DFT results

Compound & Symmetry & System & Method & Remark & Surface energy per unit area [J/m²] & experiment \\
\hline
RbSrSb(101) surface & P4/nmm & slab thickness = 9.3 Å & r2SCAN meta-GGA & - & 0.3 & - \\
Ga5As4Sb & I-4m2 & (100) surface, 4.1 Å film & HSE06 hybrid DFT & - & 0.5 & - \\
TaMo(100) surface & C2/m & slab thickness = 4.0 Å & DFT-LDA & doubtful: it includes the strain energy of another functional's geometry & 3.4 & - \\
InGa4As2Sb3(100) surface & I-4m2 & slab thickness = 6.4 Å & DFT (PBEsol) & - & 0.6 & - \\
Al2O3(110) surface & C2/c & slab thickness = 9.3 Å & optPBE-vdW & doubtful: it includes the strain energy of another functional's geometry & 1.5 & Al2O3 (phase not stated): mean surface energy = 0.905 J/m² (polycrystal) \\
Pb2HgS2I2 & C2/m & (010) surface, 11.1 Å film & TM & doubtful: it includes the strain energy of another functional's geometry & 0.3 & - \\
HfVO4 & C2/m & (100) surface, 6.0 Å film & MACE-MPA-0 (machine-learned potential) & - & 0.6 & - \\
V2GaC & R-3m & (11-20) surface, 7.3 Å film & PET-MAD-S 1.6 (machine-learned potential) & - & 2.7 & - \\
TiNb2Mo(110) surface & Fm-3m & slab thickness = 9.1 Å & optB88-vdW & doubtful: it includes the strain energy of another functional's geometry & 2.3 & - \\
MgNiO3(0001) surface & R-3 & slab thickness = 18.0 Å & DFT-LDA & doubtful: it includes the strain energy of another functional's geometry & 1.1 & - \\
Sr2CaAu(010) surface & Pnma & slab thickness = 10.3 Å & DFT (PBEsol) & - & 0.5 & - \\
TiCrAlC(11-20) surface & P-6m2 & slab thickness = 7.3 Å & DFT-LDA & doubtful: it includes the strain energy of another functional's geometry & 3.0 & - \\